Simulation summary

With PBEsol+DMFT, we obtain for NiMn<sub>2</sub>Cr [Fm-3m] a max. long-lived d moment (PM state) of 1.843 Bohr magnetons, a largest unscreened (instantaneous) d-shell local moment of 2.658 Bohr magnetons and a ratio of the quasiparticle effective mass to the band mass of 3.237.

Calculations on SnZn<sub>3</sub>Ba<sub>2</sub> [Pmm2] with PET-OMat-S (machine-learned potential) yield a cell volume per atom of 31.3 A^3/atom.

With HSE06+BSE, we obtain for MgCaO2 [Pmmn] an exciton binding energy (lowest direct state) of 0.665 eV and a BSE refractive index at 589 nm of 1.897.

Calculations on SnAuCu [F-43m] with SevenNet-0 (machine-learned potential) yield a frequency of the lowest Γ-point optical mode (negative values denote imaginary frequencies) of 96.20 cm⁻¹.

Calculations on IrCa<sub>2</sub>Si [Amm2] with DFT (PBEsol) yield a near-Fermi-level density of states (DOS, window half-width ≈ 0.2 eV) of 0.537 states/eV per atom, an average band velocity magnitude at E<sub>F</sub> of 3.790 10⁵ m/s, a Voigt–Reuss–Hill shear modulus of 24.17 GPa, a Hill Young's modulus E<sub>H</sub> of 63.35 GPa, an isotropically averaged Drude plasma energy of 3.451 eV and an orientation-averaged ρλ product of 19.60 10⁻¹⁶ Ω m².

Calculations on Ti<sub>2</sub>NbSiC<sub>4</sub> [P3m1] with WC yield a near-Fermi-level density of states (DOS, window half-width ≈ 0.2 eV) of 0.327 states/eV per atom.

Calculations on ordered GaP<sub>0.2</sub>As<sub>0.8</sub> [I-4] with hybrid DFT (HSE06) yield a lattice constant a of 8.914 Å, a lattice parameter c of 5.638 Å, a ρ of 5.036 g/cm³ and an average distance from each atom to its closest neighbor of 2.417 Å.

Calculations on ZrMg<sub>2</sub>S<sub>4</sub> [C2/m] with DFT (r2SCAN) yield a cell volume per atom of 23.0 A^3/atom.